Calculated properties

| Crystal | Symmetry | System | Functional | Remark | Result |
|---|---|---|---|---|---|
| rearranged form of bare monoclinic ZrO2(001), after adsorbing 5.6 HBr per nm² | - | reaction HBr(g) → HBr(surface, split or whole), 1.07 nm² cell | RPBE//r2SCAN+rVV10 | not checked against measurements; a rebuilt layer, which a real surface needn't reach | mean differential reaction energy over the range from zero to this coverage -0.60 eV; average reaction energy from 2.8 per nm² to this coverage -0.05 eV |
| (2×2)-O_hcp/Ru(0001) at θ_O = 0.25 | - | surface Ru atom (bonded to 9 Ru, and to F of the adsorbate; 1.2 Å below the adsorbate-free surface's top heavy atom; one of 2 alike) beside intact adsorbed SF4, surface coverage 0.99 nm⁻² | RPBE ΔSCF on r2SCAN+rVV10 geometries | its lab check passed, but had no case like this; at best metastable, as a reacted form is lower; a bond of the surface opens | BE(Ru 3d5/2) relative to the Fermi edge with single-line experimental calibration 279.59 eV; ΔBE(Ru 3d5/2) vs. the substrate peak -0.40 eV |
| bare monoclinic HfO2(001) | - | ordered monolayer of the carboxylic acid C12H22O2 (R-COOH → RCOO* + H*, R = undec-10-enyl, H* on a surface anion), 2.53 molecules per nm², 2 per cell | BEEF-vdW on rev-vdW-DF2 geometries | this kind of calculation missed its lab check; such changes were mostly too negative; the surface may rebuild to a lower form; includes a rearrangement of the surface | coating-induced vacuum level shift without band bending -1.41 eV |
| ligand redistribution CrO₂Cl₂(g) + SiH₂Cl₂(g) → CrH(O)₂Cl(g) + SiHCl₃(g) | - | - | transition-state theory with Eckart tunneling on PBE0-D3(BJ)//ωB97X-D3(BJ) | not checked against measurements | log10(k_∞/cm³ molecule⁻¹ s⁻¹) at 100 °C -28.0; log10(k_∞/cm³ molecule⁻¹ s⁻¹) at 200 °C -25.3; log10(k_∞/cm³ molecule⁻¹ s⁻¹) at 300 °C -23.5; log10(k_∞/cm³ molecule⁻¹ s⁻¹) at 400 °C -22.2 |
| cubic Al1 Sc1 | Pm-3m | isolated 4.06 nm thick (110) slab, 17 atomic layers thick, [001] transport at 300 K, states projected onto atom-centered spheres | DFT (r2SCAN) | - | surface-state fraction G_SS/G of the ballistic conductance (states over 75% localised within 5 Å of the surface) 23 % |
| near-interfacial V_O in an amorphous Al₂O₃/SiO₂ bilayer, both layers amorphous | - | 0.5 Å into the a-SiO₂ from interface 1 | TASK | one site in one model; a metastable level in HSE06; includes a wider rearrangement of the stack; the same calculation in HSE06 missed its lab check | E_t − E_v (+2/+1), a-Al₂O₃ 2.64 eV |
| a free-standing (010) film of 6 cation layers cut from polar orthorhombic (Pca21) HfO2 | - | polar axis c, 2×1 cell, bare, doped with 2 La for Hf and 1 O vacancy per 53 Å² cell, dopants in the second cation layer at the face with the higher vacuum level before doping | r2SCAN+rVV10 | this method missed its lab check; includes the doped film's leaving its phase with the dopants in the middle | segregation energy E_seg relative to the centre of the film (negative if favourable) -0.042 eV per La |
| MgZnO2 (Pmc21) with Ce on 6.25% of the Zn sites (1.3×10²¹ cm⁻³) | - | ordered alloy, periodic array of neutral dopants, at the undoped r2SCAN lattice, no spin-orbit coupling | TASK on r2SCAN geometries | not checked against measurements | mean energy of the minority-spin Ce f level in the conduction band (above the valence band edge) 6.10 eV; bottom of the minority-spin Ce f level in the conduction band (above the valence band edge) 5.60 eV; top of the minority-spin Ce f level in the conduction band (above the valence band edge) 6.90 eV; filling of the minority-spin Ce f level in the conduction band 0.0 %; share on Ce of the minority-spin Ce f level in the conduction band 86 % |
| bixbyite indium oxide | Ia-3 | carbon on the oxygen site (C_O), M_tot = 1 μ_B at q = +3, M_tot = 0 μ_B at q = +2 | DFT (r2SCAN) | it has rearranged away from the named sites; a lower state was found; one charge is never the lowest (negative U); the host also self-traps holes; such barriers missed their lab check, and real ones can be far lower | classical barrier to hole trapping by the defect in charge state +2, from configuration-coordinate curves 0.00 eV |
| gas-phase reaction Hf(CH3O)(MeCp)2(CH3) + HOSiH2OSiH2OH → Hf(OSiH2OSiH2OH)(CH3O)(MeCp)2 + CH4 | - | path: direct proton transfer from the second OH; second reactant: a molecular model of a pair of neighbouring silanols; surface modeled: silica | ωB97M-V//ωB97X-D3(BJ) | not checked against measurements | enthalpy of activation at 298 K (singlet pathway, from separated reactants) -3.0 kJ/mol |
| gas-phase abstraction Ir(acac)(CO)2 + O → Ir(CH3C(O)CHC(CH2)O)(CO)2 + OH | - | acac: acetylacetonate | PW6B95-D3(BJ)//ωB97X-D3(BJ) | the same calculation in ωB97M-V missed its lab check on activation energies | TS enthalpy at 298 K vs. separated reactants (triplet path, step 1 of 2) 8.5 kJ/mol |
| reaction Ni(CH2CHCH2)(Cp)* → Ni(CH2CHCH2)* + (Cp)* on Ni/Si-terminated NiSi(111) precovered with 2.6 N(CH3)2 per nm² | - | lateral cell area: 1.16 nm² | harmonic transition-state theory on rev-vdW-DF2 | this method missed its lab check on clean surfaces' barriers; the barrier may be too high, as the path starts above the reactants' lowest state; the layer rearranges into a higher form than its reference, and a lower one may exist; any barrier to entering the layer is left out; may be too fast, as any rise to the separated fragments isn't counted | log10 of the reactive sticking coefficient at 300 °C, neglecting site blocking by the layer -1.4 |